DFT results

DFT-PBEsol gives a vacancy on C's site in C [Fd-3m] (charge +2) (remark: from a small supercell, whose images affect the defect strongly; a lower structure may have been missed; this charge state may not be the stable one) a distance of the 4 nearest-neighbour C atoms from the vacant lattice site of 1.69 Å.